DFT results

| formula | symmetry | method | remark | electron band mass [mₑ] |
|---|---|---|---|---|
| Ga3ScO6 | R-3 | DFT-PBEsol | - | 0.28 |
| ordered Lu2Te0.5S2.5 | Pm | vdW-DF2 | - | 0.71 |
| ordered ZnSe0.625Te0.375 | P3m1 | DFT-PBEsol | - | 0.09 |
| Li2LaBiTe4 | P2/m | DFT (r2SCAN) | - | 0.28 |
| SnGeSi2O8 | Cmmm | LMBJ | - | 0.37 |
| LiSbTe2 | R-3m | DFT (r2SCAN) | - | 0.17 |
| BePb3Sn2Te6 | C2/m | DFT (r2SCAN) | - | 0.17 |
| Sr2CaI6 | P-62m | DFT (LDA) | - | 0.43 |
| Cs3HF2 | P-3m1 | LAK | - | 0.50 |
| K2TaSCl5 | I4mm | N12 | doubtful | 1.64 |
| B4Se4Cl3F | Amm2 | MGGAC | - | 0.75 |
| Au2Al2SSe3 | C2 | DFT (r2SCAN) | - | 0.34 |
| CsCuSe | Cmcm | PBEsol+U | - | 0.36 |
| RbBa2O6At | R-3 | HISS+SOC | - | 0.70 |
| Au2CdSiS4 | Pmn21 | DFT (r2SCAN) | - | 0.59 |
| ordered Cs0.5Rb0.5InBr3 | Cm | DFT-PBEsol | - | 1.11 |